First-principles data

At the LAK on r2SCAN geometries level, an O atom (bonded to 2 In, 1 Ga and 1 Zn; 2.77 Å from the defect) at an O vacancy holding one H (charge -1; as H on metal; the missing O was bonded to 1 In, 1 Ga and 1 Zn; nearest metals In at 1.6 Å, Ga at 1.7 Å, Zn at 2.5 Å, Zn at 2.7 Å and Ga at 3.7 Å) in glassy InGaZnO<sub>4</sub> (remark: such values missed their lab check; a learned potential made the glass; metals trap two of the electrons, and in HSE06 such forms are almost never as stable as charge +1) shows a ¹⁷O quadrupolar coupling constant C_Q of -2.91 MHz.